DFT results

Task: estimate the r2SCAN+rVV10 result for the band of the Si-O stretch of OH bonded to Si (mixed with the bend of OH bonded to Si; the lower in wavenumber of 2 such; one mode per cell) at the reacting site after the step Hf-O-H* + SiH3(NiPr2) → Hf-O-SiH3* + HNiPr2 (earlier: HfCl4 binds at O-H and loses Cl as HCl, then H2O replaces the grafted group's Cl with OH, releasing HCl (three times)) on α-cristobalite SiO2(101) slab bearing 4.9 single silanols (≡Si-OH) per square nanometer of surface (in-plane cell area of 1.6 nm²) (remark: such values missed their lab check in r2SCAN+rVV10; the product may have lower forms).
Answer: harmonic frequency ω 924 1/cm